First-principles data

With GW (G0W0 from LDA), we obtain for GaP a calculated electronic band gap of 2.3 eV. In the lab, it shows a band gap of 2.26 eV (approximate).